According to DFT (r2SCAN), Co16Mn7OsSi8 [Fm-3m, cubic] has a magnetic moment per atom of 1.3 μ_B/atom.

According to DFT (r2SCAN), Ga15Si2N15 [R3m] has a magnetic moment per atom of 0.0 μ_B/atom.

At the DFT (r2SCAN) level, an interstitial copper atom (Cu_i) in Mo2Nb2O11 [P-1, triclinic] shows a relaxation volume of one Cu interstitial of 5.0 Å3 and a net spin moment change of the simulation cell after inserting one copper atom of 0.95 μB.

At the DD-r2SCANH with spin-orbit coupling level, sulvanite-type copper vanadium telluride [P-43m, cubic] shows a calculated band gap of 1.1 eV.

According to DFT (r2SCAN), Cs2CuGaLi2Se4 [C222, orthorhombic] has a magnetic moment per atom of 0.0 μ_B/atom.

According to DFT (r2SCAN), Fe2Si2Sm [I4/mmm, tetragonal] (without spin polarization) has a ΔEf of -0.5 eV per atom.

At the DFT (r2SCAN) level, Al3O8V3 [R-3m, rhombohedral] (remark: the magnetic order is undecided) shows a magnetic moment per atom of 0.0 μ_B/atom.

According to DFT (r2SCAN), Hf2RuTl2 [I4/mmm, tetragonal] has a magnetic moment per atom of 0.0 μ_B/atom.

According to r2SCAN+rVV10, C6O11S [Pc, monoclinic] has a bulk modulus B0 of 10 GPa.

According to DFT (r2SCAN), BaIr6Tb2 [P-3m1, trigonal] has a shear modulus of 48 GPa and an elastic modulus (E) of 131 GPa.

According to DFT (r2SCAN), CNV6 [C2, monoclinic] has a magnetic moment per atom of 0.0 μ_B/atom.

At the DFT (r2SCAN) level, D019 InNi3 shows a cell volume per atom of 13 Å³ per atom.

According to HSEsol, Li3NbSe4 [Pna21] has a ΔEf of -1.1 eV per atom.

At the DFT (r2SCAN) level, a (013) slab of Co2FeSi3 [P212121, orthorhombic] shows an E_vac − EF of 5.1 eV.

According to GW (G0W0@r2SCAN), LiO4Rb2Ta [C2221, orthorhombic] has a calculated band gap of 6.5 eV.

According to r2SCAN+rVV10, CuHg32Be6SbSe40 [P2] (no spin) has a ΔEf of -0.3 eV per atom.

According to DFT-PBEsol, C2Hf3In2 [P-3m1, trigonal] has a magnetic moment per atom of 0.0 μ_B/atom.

At the DFT (r2SCAN) level, C4Hf2Pb2SnZr4 [P-6m2, hexagonal] shows a shear modulus of 80 GPa and an elastic modulus (E) of 196 GPa.

According to DFT (r2SCAN), K2O4Ti [C2/c, monoclinic] has a calculated band gap of 3.7 eV.

At the r2SCAN+rVV10 level, Hf3Ru4Bi [Im-3m] shows a density of 14.11 g/cm^3, a cohesive energy per atom of 6.68 eV per atom and a total density of states (TDOS) at EF of 0.49 per eV per atom.

According to hybrid DFT (HSE06), SeSi4Sr3 [Pnma, orthorhombic] has a calculated smallest direct gap of 1.88 eV and a calculated SOC-corrected band gap of 1.79 eV.

At the hybrid DFT (HSE06) level, La2MgS4 [Fd-3m, cubic] shows a calculated band gap of 2.5 eV.

At the hybrid DFT (HSE06) level, Nb2O4Sr [Pbcm, orthorhombic] shows a calculated smallest direct gap of 2.20 eV, a density of 6.05 g/cm^3 and an energy above the lowest-energy combination of other phases of -49 meV per atom.

At the r2SCAN+rVV10 level, Ba3VSe5 [P-3c1] shows a cell volume per atom of 28 Å³ per atom.

According to DFT (r2SCAN), a (301) slab of Ir8Nb [I4/mmm, tetragonal] has a meta-GGA (r2SCAN) adsorption energy for *H of -0.67 eV.

According to DFT (r2SCAN), the (110) surface of Na4Cu6Cd2As4S13 [I-42m] (remark: may be polar) has a specific surface energy of 0.5 J/m^2.

At the DFT (r2SCAN) level, a neutral vacancy on the oxygen sublattice (v_O) in InLi3O8V2 [R3, rhombohedral] (O-rich growth conditions) shows an E_form of 3.8 eV.

At the an estimate of Ce³⁺'s light (r2SCAN+U ΔSCF and a learned potential's force constants, scaled to measurement) level, AlBaGa2LiN4 [P42/m, tetragonal] shows an estimated Ce³⁺ 5d→4f emission energy of 2.06 eV.

According to DFT (r2SCAN), a (110) slab of Pt2Ta3 [I4/mmm, tetragonal] has a specific surface energy of 2.2 J/m^2.

According to DFT (r2SCAN), B2CTa2 [R-3m, rhombohedral] has a ΔEf of -0.7 eV per atom.

According to DFT (r2SCAN), a (011) slab of Ag3Hg2Mg2Na2S14Tl5 [C222, orthorhombic] has a specific surface energy of 0.4 J/m^2.

According to DFT (r2SCAN), a (01-15) slab of AsGe2Sc4Se [R-3m, rhombohedral] has a specific surface energy of 1.0 J/m^2.